## pyrochlore Nd2Zr2O7
r2SCAN+rVV10 results
remark: with most of the surface rearranged
particle elongation (Gibbs–Wulff construction): 1
flatness of the equilibrium crystal shape: 1
Wulff area ratio A_{hkl}/A_total for the dominant form: 100 %
weighted surface energy of the Wulff shape: 1.49 J/m²
5 nm particle formation energy: -3.636 eV atom⁻¹
Wadell sphericity of the Wulff polyhedron: 0.927

## Al1 O6 Ru2 in P321
DFT (r2SCAN) results
particle elongation (Gibbs–Wulff construction): 1
flatness of the equilibrium crystal shape: 1.044
weighted surface energy of the Wulff shape: 1.51 J/m²
5 nm particle formation energy: -1.583 eV atom⁻¹
Wadell sphericity of the Wulff polyhedron: 0.94

## Zr3SiO8 in I-42m
DFT (r2SCAN) results
particle elongation (Gibbs–Wulff construction): 1
flatness of the equilibrium crystal shape: 1.09
Wulff area ratio A_{hkl}/A_total for the dominant form: 29 %
weighted surface energy of the Wulff shape: 1.523 J/m²
5 nm particle formation energy: -3.407 eV atom⁻¹
Wadell sphericity of the Wulff polyhedron: 0.96

## N7 O1 Ti8 in Fm-3m
DFT (r2SCAN) results
particle elongation (Gibbs–Wulff construction): 1
flatness of the equilibrium crystal shape: 1
weighted surface energy of the Wulff shape: 1.532 J/m²
5 nm particle formation energy: -1.913 eV atom⁻¹

## Ge1 Zr3 in P42/n
DFT (r2SCAN) results
particle elongation (Gibbs–Wulff construction): 1.01
flatness of the equilibrium crystal shape: 1
Wulff area ratio A_{hkl}/A_total for the dominant form: 20 %
weighted surface energy of the Wulff shape: 1.827 J/m²
5 nm particle formation energy: -0.299 eV atom⁻¹
Wadell sphericity of the Wulff polyhedron: 0.97

## AuGa2 in Fm-3m
DFT (r2SCAN) results
particle elongation (Gibbs–Wulff construction): 1
flatness of the equilibrium crystal shape: 1
weighted surface energy of the Wulff shape: 0.79 J/m²
5 nm particle formation energy: -0.109 eV atom⁻¹
Wadell sphericity of the Wulff polyhedron: 0.96
relative area of the {100} form in the equilibrium morphology: 14.4 %

## Co4 Ta1 Ti5 in P4/mmm
DFT (r2SCAN) results
particle elongation (Gibbs–Wulff construction): 1
flatness of the equilibrium crystal shape: 1.06
weighted surface energy of the Wulff shape: 2.30 J/m²
5 nm particle formation energy: -0.048 eV atom⁻¹
Wadell sphericity of the Wulff polyhedron: 0.93

## ZrWN2 in Pnma
DFT (r2SCAN) results
particle elongation (Gibbs–Wulff construction): 1.02
flatness of the equilibrium crystal shape: 1.09
Wulff area ratio A_{hkl}/A_total for the dominant form: 43 %
weighted surface energy of the Wulff shape: 2.002 J/m²
5 nm particle formation energy: -1.009 eV atom⁻¹
Wadell sphericity of the Wulff polyhedron: 0.94

## Ge1 Sc3 Se2 in Immm
r2SCAN+rVV10 results
particle elongation (Gibbs–Wulff construction): 1.02
flatness of the equilibrium crystal shape: 1.05
weighted surface energy of the Wulff shape: 0.858 J/m²
5 nm particle formation energy: -1.469 eV atom⁻¹
Wadell sphericity of the Wulff polyhedron: 0.83

## Ti2P in P-62m
DFT (r2SCAN) results
particle elongation (Gibbs–Wulff construction): 1
flatness of the equilibrium crystal shape: 1
weighted surface energy of the Wulff shape: 1.93 J/m²
5 nm particle formation energy: -0.930 eV atom⁻¹
Wadell sphericity of the Wulff polyhedron: 0.95

## Ga1 In1 Mg1 Te4 in I-4
r2SCAN+rVV10 results
particle elongation (Gibbs–Wulff construction): 1.06
flatness of the equilibrium crystal shape: 1
Wulff area ratio A_{hkl}/A_total for the dominant form: 35 %
weighted surface energy of the Wulff shape: 0.51 J/m²
5 nm particle formation energy: -0.457 eV atom⁻¹
Wadell sphericity of the Wulff polyhedron: 0.959

## Ni3 Sr1 in P63/mmc
DFT (r2SCAN) results
particle elongation (Gibbs–Wulff construction): 1
flatness of the equilibrium crystal shape: 1.2
Wulff area ratio A_{hkl}/A_total for the dominant form: 25 %
weighted surface energy of the Wulff shape: 1.31 J/m²
5 nm particle formation energy: 0.181 eV atom⁻¹
Wadell sphericity of the Wulff polyhedron: 0.95